Computed values

When tetragonal Mg₂RuIrSi₂ (space group P-4m2, no. 115) is calculated with DFT (r2SCAN), the shear modulus G is 70 GPa and the elastic modulus (E) is 177 GPa.
When a H interstitial defect in tetragonal Sc₂Au₂InSn (space group P-4m2, no. 115) is calculated with DFT (r2SCAN), the H binding energy (one added atom) is -0.34 eV, the relaxation volume of one H interstitial is 2.0 Å^3 and the H-induced change in net cell magnetic moment (one atom added) is 0.00 μB.
When orthorhombic Hf₃Si₄AsTe (space group Amm2, no. 38) is calculated with DFT (r2SCAN), the shear modulus G is 51 GPa and the elastic modulus (E) is 121 GPa.
We ran hybrid DFT (HSE06) on tetragonal MgBeTe₂ (space group I-42d, no. 122) and found that its net magnetization is 0.00 Bohr magnetons per atom.
We ran DFT (r2SCAN) on rhombohedral Ca₃MoO₆ (space group R-3, no. 148) and found that its D_calc is 3.76 g cm⁻³, its formation energy with respect to competing phases is -1 meV/atom and its E_coh is 5.83 eV/atom.
We ran hybrid DFT (HSE06) on TiGeO4 (space group Cmcm) and found that its calculated energy band gap is 3.11 eV.
We ran DFT (r2SCAN) on triclinic Lu₃GeNb₃WO₁₆ (space group P1, no. 1) and found that its r2SCAN-calculated ε_inf is 5.19.
We ran DFT (r2SCAN) on the (111) surface of Ba2CaTeO6 (space group Fm-3m) and found that its surface formation energy is 1.22 J/m².
We ran r²SCAN+U on a (11-20) slab of hexagonal CuBe₄CoO₆ (space group P6₃/mmc, no. 194) (NSP calculation) and found that its ionization potential (IP) is 5.33 eV.
We ran DFT (r2SCAN) on monoclinic CdSnO₂(OH)₂ (space group Cm, no. 8) and found that its shear modulus G is 40 GPa and its elastic modulus (E) is 103 GPa.
We ran r²SCAN+rVV10 on the (213) surface of Zn2NF (space group I-42d) (remark: may be polar) and found that its surface formation energy is 1.09 J/m².
When orthorhombic Sr₃Zr₂O₆ (space group Cmc2₁, no. 36) is calculated with DFT (r2SCAN), the cell volume per atom is 16.2 Å³/atom.
We ran r²SCAN+rVV10 on tetragonal Na₂₆Li₂Mg₂₄RhBi₂₅ (space group P4, no. 75) and found that its cell volume per atom is 28.0 Å³/atom.
We ran r²SCAN+rVV10 on orthorhombic Na₂Pd₂Sb (space group Cmce, no. 64) and found that its D_calc is 5.67 g cm⁻³, its formation energy with respect to competing phases is 119 meV/atom, its E_coh is 3.15 eV/atom and its density of states at the Fermi energy is 0.37 per eV per atom.
When triclinic Cr₂VBO₆ (space group P-1, no. 2) is calculated with DFT (r2SCAN), the largest local moment is 2.40 μB and the net magnetization is 0.00 T.
We ran r²SCAN+rVV10 on triclinic Mg₂₅Sn₂As₁₄ (space group P1, no. 1) and found that its net magnetization is 0.00 Bohr magnetons per atom.